compound & symmetry & system & theory & calculated bandgap energy [eV] \\
\hline
tetragonal Pd$_2$NiAl$_3$ & P4/mmm & - & vdW-DF-C09 & 0.00 \\
rhombohedral NaSrCaInBr$_6$ & R3 & cell parameters taken from NaCaCdInBr$_6$ & HSE06 & 3.94 \\
rhombohedral Rb$_2$TiCl$_6$ & R$\bar{3}$ & cell parameters taken from Rb$_2$ZrCl$_6$ & DSH & 5.75 \\
PbB2GeO6 & R-3 & - & DD-r2SCANH & 6.74 \\
orthorhombic SrMg$_2$O$_3$ & Immm & - & GW (G₀W₀@PBEsol) & 5.36 \\
rhombohedral Mg$_2$LaBiO$_6$ & R$\bar{3}$ & - & HISS & 4.75 \\
cubic Ir$_2$SnPb$_3$ & Pn$\bar{3}$m & sheared by +3% between the [001] and [110] axes & r2SCAN & 0.00 \\
CsNa4Cl5 & Immm & - & PBEsol & 4.43 \\
rhombohedral Nb$_2$W$_3$Al & R$\bar{3}$m & cell parameters taken from Nb$_2$V$_3$Al & r2SCAN+SOC & 0.00 \\
cubic BaMgIn$_2$ & Fm$\bar{3}$m & cell parameters taken from CaMgIn$_2$ & PBEsol & 0.00 \\
tetragonal ScCdAg$_2$ & P4mm & - & TM & 0.00 \\
rhombohedral CaHgO$_2$ & R$\bar{3}$m & uniaxially strained by +1.5% along [11$\bar{2}$0] & DD-r2SCANH & 4.79 \\